Within SevenNet-0 (machine-learned potential), AgW [Cmme] (remark: doubtful: it relaxed to a cell whose proportions differ from the given one's by over 8%) is found to have an E_form of 0.36 eV per atom.
TaCoGe [Pnma] was studied in DFT (r2SCAN), where its E_form equals -0.38 eV per atom.
Within hybrid DFT (HSE06), SrNi2Ge2 [I4/mmm] (remark: doubtful: it includes the strain energy of another functional's geometry) is found to have an E_form of -0.49 eV per atom.
PbSrTe₂ [P3̄1m] was studied in DFT (r2SCAN), where its E_form equals -1.22 eV per atom.
NiPt3O8 [P-3m1] was studied in hybrid DFT (HSE06) (remark: doubtful: it includes the strain energy of another functional's geometry), where its E_form equals -0.48 eV per atom.
Within DFT (r2SCAN), AgAl₆Co₆Cu₂ [Fmmm] (remark: doubtful: it includes the strain energy of another functional's geometry) is found to have an E_form of -0.22 eV per atom.
Ba3PbO4 [Amm2] was studied in vdW-DF-C09 (remark: doubtful: it includes the strain energy of another functional's geometry), where its E_form equals -2.53 eV per atom.
Sc3Cu3Se4S2 [Cm] was studied in DFT (r2SCAN), where its E_form equals -1.36 eV per atom.
Within DFT-PBEsol, Mg₃RuSc₄ [P4/mmm] is found to have an E_form of -0.20 eV per atom.
Ga₄In₂PSb₅ [P3m1] was studied in DFT (r2SCAN), where its E_form equals -0.18 eV per atom.
MoV₃W₃ [P1̄] was studied in r2SCAN+SOC (remark: doubtful: it includes the strain energy of another functional's geometry), where its E_form equals -0.08 eV per atom.
Within AM05, stannite Cu₂GeTe₄Zn (remark: doubtful: it includes the strain energy of another functional's geometry) is found to have an E_form of -0.03 eV per atom.
Within MACE-MPA-0 (machine-learned potential), Al₂OY₆ [Fm3̄m] is found to have an E_form of -0.83 eV per atom.
MgNi2P2 [I4/mmm] was studied in hybrid DFT (HSE06) (remark: doubtful: it includes the strain energy of another functional's geometry), where its E_form equals -0.61 eV per atom.
Within r2SCAN+SOC, CaCuGa₂Pt [I4̄m2] (remark: doubtful: it includes the strain energy of another functional's geometry) is found to have an E_form of -0.60 eV per atom.
Cu₄GeS₈TiZn₂ [Pm] was studied in DFT (r2SCAN), where its E_form equals -0.74 eV per atom.
Nb₂O₆Sr [C2/m] was studied in DFT-PBEsol, where its E_form equals -2.96 eV per atom.
Within BEEF-vdW, orthorhombic inverse perovskite OSiSr₃ (remark: doubtful: it includes the strain energy of another functional's geometry) is found to have an E_form of -1.36 eV per atom.
Pb2SnSTe2 [P-3m1] was studied in SevenNet-l3i5 (machine-learned potential), where its E_form equals -0.41 eV per atom.
Within DFT-PBEsol, Co₂GeZn [P4/mmm] is found to have an E_form of -0.17 eV per atom.
Al₂Sc₃Zn₄ [C2/m] was studied in TM (remark: doubtful: it includes the strain energy of another functional's geometry), where its E_form equals -0.40 eV per atom.
RuIr3Pt2Ni2Si8 [Cm] was studied in PET-OMat-S (machine-learned potential), where its E_form equals -0.53 eV per atom.
Within PET-OMAD-S (machine-learned potential), Ta₆W [C2/m] is found to have an E_form of -0.02 eV per atom.
Ir₂VZn [P4/mmm] was studied in PET-OMAD-S (machine-learned potential), where its E_form equals -0.38 eV per atom.